Simulation summary

- a-GaF₃, ligand transfer F* + Sn(acac)2 → acac* + SnF(acac), which hands acac to a top Ga atom (originally bonded to 5 F), 1.39 nm² slab cell: HSE06-D3(BJ)//r²SCAN+rVV10 (remark: not checked against measurements; one site of one small amorphous model) energy of the most stable bound state found, relative to the separated reactants -2.96 eV, ΔE (most strongly bound state found → separated products) 1.79 eV